DFT results

Within r2SCAN+rVV10, tetragonal CaPbTe2 in P4/mmm is found to have a net spin moment of 0.00 Bohr magnetons per atom. thiospinel CuIr2S4 in Fd-3m was studied in r²SCAN, where its theoretical density equals 8.00 g/cm³, its energy relative to the most stable decomposition products equals -42 meV/atom, its energy of cohesion equals 4.77 eV per atom and its electronic density of states at the Fermi level N(EF) equals 0.56 per eV per atom. When it is measured, the density is 7.84 g/cm³ (cuproiridisite). Within HSE06, rhombohedral Ca(OH)2 in R-3m is found to have a calculated bandgap energy of 5.90 eV. Within vdW-DF-cx, triclinic Li2PdF4 in P-1 is found to have a theoretical density of 3.53 g/cm³.